Computed values

clean NiSi(010) (Pnma setting, b the shortest axis), surface Ni atom (bonded to H and 5 Si, and to Si of the adsorbate; 0.2 Å above the adsorbate-free surface's top heavy atom) beside intact adsorbed SiH4, surface concentration Γ = 0.89 nm⁻² by RPBE ΔSCF on r2SCAN+rVV10 geometries (remark: its lab check passed, but had no case like this; the thin slab distorts; the surface is metastable, as it has a lower form; its calibration, in a metal, may not carry over; at best metastable, as a reacted form is lower) => core-level Ni 2p3/2 binding energy (from the Fermi level, calibrated to one measured line) 853.20 eV